{"compound": "Pt6Mg2B", "space_group": "P4/mmm, no. 123", "method": "r²SCAN", "elastic constant C11 [GPa]": 322, "elastic constant C12 [GPa]": 105, "elastic constant C13 [GPa]": 163, "elastic constant C33 [GPa]": 272, "elastic constant C44 [GPa]": 72.3, "elastic constant C66 [GPa]": 23.6}
{"compound": "TiP2S6", "space_group": "Fdd2, no. 43", "method": "r²SCAN", "P–S nearest-neighbor distance [Å]": 2.01, "Ti–S nearest-neighbor distance [Å]": 2.43}
{"compound": "Ir5NbTi2", "space_group": "Pbam, no. 55", "method": "r²SCAN", "average Bader charge of Ti [e]": 1.59, "average Bader charge of Nb [e]": 1.48, "average Bader charge of Ir [e]": -0.93}
{"compound": "BiAu2Pd3", "space_group": "P-3m1, no. 164", "method": "r²SCAN", "N(EF) with SOC [per eV per atom]": 0.41}